Calculated properties

At the RPBE//r2SCAN+rVV10 level, the etch step (*Si)(*SiH)SiCl2 + Cl2(g) → (*SiH)SiCl3 + *SiCl (Cl2 breaking the Si-Si back bond; once the site has reacted with 1 HCl) on Si(110), with one H on each top Si atom (1.25 nm² cell) (remark: r2SCAN+rVV10 missed its lab check on barriers; a lower path may exist) shows a forward barrier from the adsorbed state of 1.46 eV, a ΔE‡ measured from the separated reactants of 1.60 eV, a reverse activation barrier of 5.34 eV and an overall energy barrier (largest rise from any state to a later one) of 1.60 eV. At the HISS level, H_i near the a-HfO$_{2}$/a-In$_{3}$GaZn$_{2}$O$_{8}$ interface (a-HfO$_{2}$, 0.1 Å from interface 2, 1 O (q = +1) or 1 Hf + 1 In (q = -1) neighbors, E$_{F}$ at a-In$_{3}$GaZn$_{2}$O$_{8}$ VBM, chemical potential from the H$_{2}$ molecule) (remark: one site in one model; not checked against measurements) shows an E$_{f}$ (q = +1) of -3.37 eV and an E$_{f}$ (q = 0) of 2.60 eV.